Calculated properties

r2SCAN+rVV10 on rev-vdW-DF2 geometries run on ZrO2(001) (monoclinic, clean surface), ordered monolayer of the carboxylic acid C13H26O2 (R-COOH → RCOO* + H*, R = dodecyl, H* on a surface anion), coverage 3.73 molecules nm⁻², 1 per surface cell (remark: not checked against measurements; the surface may rebuild to a lower form; includes a rearrangement of the surface) finished: reaction energy per molecule (from the uncoated surface and the gas, negative if favourable) = -3.44 eV
r2SCAN+rVV10 on rev-vdW-DF2 geometries run on bare Rh(111), ordered monolayer of the carboxylic acid C12H24O3 (R-COOH → RCOO* + ½ H2, R = 11-hydroxyundecyl), 4.02 molecules per nm², 1 per cell (remark: not checked against measurements) finished: reaction energy per molecule (from the uncoated surface and the gas, negative if favourable) = -2.01 eV, work function of the uncoated surface = 5.24 eV